When Zn₂CdTe₃ [Cc, #9] is calculated with AMSET without the carriers' screening of phonons (r2SCAN's bands fitted to HSE06's, with spin-orbit coupling), the hole mobility at 900 K (AMSET) is 20 cm2/V·s, the p-type PF_max (AMSET, 900 K) is 15.6 μW/(cm K²), the AMSET-predicted Seebeck coefficient α at n_h = 10¹⁹ cm⁻³ and T = 900 K is 419 μV/K, the peak p-type ZT at 900 K with an assumed lattice thermal conductivity is 0.85, the second-best-axis μ_p at 900 K computed with AMSET is 20 cm2/V·s and the inverse hole lifetime due to polar phonons in the impurity-free crystal at 900 K is 143.8 per ps.